Simulation summary

compound; symmetry; system; functional; result
cubic CsHgCl3; Pm-3m; -; r²SCAN; lowest Γ-point phonon frequency excluding acoustic modes (imaginary reported as negative) 38.58 1/cm
Ca2ScC3; Immm; -; HSE12; lowest Γ-point phonon frequency excluding acoustic modes (imaginary reported as negative) 128.7 1/cm
rocksalt tin monotelluride; Fm-3m; +2% isotropic strain within the (111) plane; PBEsol+SOC; lowest Γ-point phonon frequency excluding acoustic modes (imaginary reported as negative) -31.74 1/cm
Rb2CdBr4; I4/mmm; -; r²SCAN; lowest Γ-point phonon frequency excluding acoustic modes (imaginary reported as negative) 26.82 1/cm
beta1-Cu3Al; Fm-3m; +2% uniaxial strain along [001], other dimensions held; r²SCAN; lowest Γ-point phonon frequency excluding acoustic modes (imaginary reported as negative) 154.4 1/cm
Pb3Sn2SeTe4; I4mm; P = 3 GPa; GGA-PBEsol; lowest Γ-point phonon frequency excluding acoustic modes (imaginary reported as negative) 18.59 1/cm
1T-PtS2; P-3m1; +3% biaxial strain in the (10-10) plane, other dimensions held; DFT-LDA; lowest Γ-point phonon frequency excluding acoustic modes (imaginary reported as negative) 285.5 1/cm
CaZn2SeO6; R-3; constrained to the CaZn2TeO6 lattice; GGA-PBEsol; "lowest Γ-point phonon frequency excluding acoustic modes (imaginary reported as negative) 31.66 1/cm; average high-frequency dielectric constant 4.293; static refractive index n(0) averaged over directions 2.072; Δn (n_e − n_o) -0.209"